DFT results

Q: What does PBE+D3(BJ) give for CdHgSTe (space group P3m1)?
A: The enthalpy of formation is -0.27 eV atom⁻¹.

Q: What does PET-OMAD-S (machine-learned potential) give for ordered InP0.6As0.4 (space group Cm)?
A: The enthalpy of formation is -0.20 eV atom⁻¹.

Q: What does PBEsol give for RuNiSi4 (space group R-3m) (remark: doubtful: it includes the strain energy of another functional's geometry)?
A: The enthalpy of formation is -0.40 eV atom⁻¹.

Q: What does PBEsol give for cubic GeO3Ti?
A: The enthalpy of formation is -2.05 eV atom⁻¹.

Task: estimate the SevenNet-l3i5 (machine-learned potential) result for AlLa2O6Sc (space group Fm-3m).
Answer: enthalpy of formation -3.34 eV atom⁻¹

Task: estimate the PBE result for Hf2O8SiZr (space group P2).
Answer: enthalpy of formation -3.21 eV atom⁻¹

Task: estimate the LDA result for ordered Si1.5Ge0.5C (space group P3m1) (remark: doubtful: it includes the strain energy of another functional's geometry).
Answer: enthalpy of formation 0.14 eV atom⁻¹

Task: estimate the LDA result for Bi2O6PbSn (space group R-3).
Answer: enthalpy of formation -1.34 eV atom⁻¹